Simulation summary

At the DFT (r2SCAN) level, S substituting for Ti at the I2 intrinsic stacking fault on (0001) in titanium (Ti) in P6$_3$/mmc (remark: this method probably overstates the magnetism) shows a magnetic moment of S (on the site nearest the fault plane) of 0.00 μB.
At the r2SCAN+rVV10 on rescaled PBEsol geometries level, S atom adsorption on the (111) surface of nickel (Ni) in Fm-3m (unreconstructed, with the B step (close-packed, with a triangular microfacet), on the vicinal (332) surface with terraces 11.3 Å wide, one S per 7.3 Å of step, with S in the terrace's middle, in an hcp hollow, bonded to 3 Ni of the terrace) shows a magnetic moment of S of 0.1 μB.